Calculated properties

Q: What does PBEsol give for ordered PbZr0.5Ti0.5O3 (No. 38) (+2.25% biaxial strain in the (001) plane, other dimensions held)?
A: The calculated direct band gap is 2.207 eV.